DFT results

formula & symmetry & theory & result & measured \\
\hline
VCrRh2 & I4/mmm & r2SCAN meta-GGA & maximum local moment m_max 2.77 Bohr magnetons; net magnetization 0.00 T; magnitude of the spin polarisation of the Fermi-level density of states 0.00 %; lowest energy among non-FM spin configurations, referenced to FM -52 meV per magnetic atom & - \\
FeTiO3 & Cc & r2SCAN+U & maximum local moment m_max 3.40 Bohr magnetons; net magnetization 0.00 T; lowest energy among non-FM spin configurations, referenced to FM -23 meV per magnetic atom & FeTiO3 (R-3): ordered moment 4 μB (for Fe, approximate, neutron diffraction) \\